Calculated properties

At the HSE06 on r2SCAN geometries level, a hydroxyl's O at interstitial H (charge +1) in amorphous In-Ga-Zn oxide (In:Ga:Zn = 1:3:2) (remark: such values missed their lab check; a learned potential made the glass; some sites include a lasting rearrangement of the glass) shows a ¹⁷O C_Q magnitude (mean of 35 sites) of 5.83 MHz, a min abs(C_Q) of ¹⁷O over 35 sites of 2.81 MHz, a 35-site maximum of the magnitude of C_Q = eQV_zz/h for O-17 of 8.66 MHz, a spread (1 s.d.) in the absolute value of the nuclear quadrupole coupling constant C_Q of ¹⁷O among 35 sites of 1.27 MHz, a ¹⁷O quadrupole coupling constant magnitude C_Q averaged over the 3 sites where the ¹⁷O bonds to 2 Ga of 6.71 MHz and an average absolute ¹⁷O quadrupole coupling constant C_Q for the 5 sites where O is bonded to 1 Ga and 1 Zn of 6.67 MHz.
At the LAK on r2SCAN geometries level, the O atom (of those within 4 Å) whose 1s level changes most at interstitial H (charge -1) in amorphous oxide of In and Ga in the atomic ratio 1:2 (remark: such values missed their lab check; a learned potential made the glass; some sites include a lasting rearrangement of the glass; most sites probably have a lower form) shows an average absolute ¹⁷O quadrupole coupling constant C_Q for the 4 sites where O is bonded to 2 In and 2 Ga of 2.46 MHz and an average absolute ¹⁷O quadrupole coupling constant C_Q for the 13 sites where O is bonded to 1 In and 2 Ga of 4.63 MHz.
At the r2SCAN level, the O atom (of those within 4 Å) whose 1s level changes most at an O vacancy (charge 0) in amorphous Ga-Zn oxide (Ga:Zn = 1:2) (remark: such values missed their lab check; a learned potential made the glass; some sites include a lasting rearrangement of the glass) shows an average absolute ¹⁷O quadrupole coupling constant C_Q for the 5 sites where O is bonded to 1 Ga and 3 Zn of 3.37 MHz and a ¹⁷O quadrupole coupling constant magnitude C_Q averaged over the 8 sites where the ¹⁷O bonds to 4 Zn of 2.43 MHz.
According to LAK on r2SCAN geometries, the O atom (of those within 4 Å) whose 1s level changes most at interstitial H (charge -1) in amorphous oxide of Ga and Zn in the atomic ratio 2:1 (remark: such values missed their lab check; a learned potential made the glass; some sites include a lasting rearrangement of the glass; most sites probably have a lower form) has a ¹⁷O C_Q magnitude (mean of 32 sites) of 4.13 MHz, a min abs(C_Q) of ¹⁷O over 32 sites of 2.03 MHz, a 32-site maximum of the magnitude of C_Q = eQV_zz/h for O-17 of 5.97 MHz, a spread (1 s.d.) in the absolute value of the nuclear quadrupole coupling constant C_Q of ¹⁷O among 32 sites of 1.18 MHz, an average absolute ¹⁷O quadrupole coupling constant C_Q for the 14 sites where O is bonded to 2 Ga and 1 Zn of 4.50 MHz and an average absolute ¹⁷O quadrupole coupling constant C_Q for the 4 sites where O is bonded to 2 Ga and 2 Zn of 2.50 MHz.